## BiSe3Y [P21/m, #11]
r2SCAN+rVV10 results
enthalpy of formation: -1.28 eV per atom